Calculated properties

1. TiMoN2 [P-6]: PET-OMat-S (machine-learned potential) lowest Γ-point phonon frequency excluding acoustic modes (imaginary reported as negative) 201.0 cm^-1
2. Ca4PBiO [I4mm]: DFT (r2SCAN) lowest Γ-point phonon frequency excluding acoustic modes (imaginary reported as negative) 82.35 cm^-1
3. Sr3CaSe4 [Cmmm], ε_biax = -0.8% in the (001) plane: DFT (PBE) lowest Γ-point phonon frequency excluding acoustic modes (imaginary reported as negative) 67.05 cm^-1
4. RuNiSi4 [R-3m]: PET-OMat-S (machine-learned potential) lowest Γ-point phonon frequency excluding acoustic modes (imaginary reported as negative) 85.92 cm^-1
5. AlN [F-43m], ε_biax = -1% in the (111) plane: DFT (PBEsol) lowest Γ-point phonon frequency excluding acoustic modes (imaginary reported as negative) 662.1 cm^-1
6. Hg5Se2Te3 [R3m]: PET-MAD-S 1.6 (machine-learned potential) lowest Γ-point phonon frequency excluding acoustic modes (imaginary reported as negative) 10.65 cm^-1
7. B19 TiPd [Pmma], +3% uniaxial strain along [010]: PET-MAD-S 1.6 (machine-learned potential) lowest Γ-point phonon frequency excluding acoustic modes (imaginary reported as negative) 80.82 cm^-1
8. BaAl2ZrO6 [P4/mmm]: rigid-ion Morse (force field) lowest Γ-point phonon frequency excluding acoustic modes (imaginary reported as negative) -144.4 cm^-1
9. MgZnO2 [P3m1]: DFT (PBE) lowest Γ-point phonon frequency excluding acoustic modes (imaginary reported as negative) 129.8 cm^-1, one-third of the trace of the high-frequency dielectric tensor 3.767
10. GaAlP2 [P-4m2]: DFT (PBEsol) lowest Γ-point phonon frequency excluding acoustic modes (imaginary reported as negative) 116.5 cm^-1, one-third of the trace of the high-frequency dielectric tensor 9.457, long-wavelength index of refraction (isotropic average) 3.075
11. IrO2, sheet: DFT (r2SCAN) lowest Γ-point phonon frequency excluding acoustic modes (imaginary reported as negative) 422.4 cm^-1
12. ZrNbN2 [P-6m2], +3% uniaxial strain along [11-20]: DFT (PBE) lowest Γ-point phonon frequency excluding acoustic modes (imaginary reported as negative) 139.3 cm^-1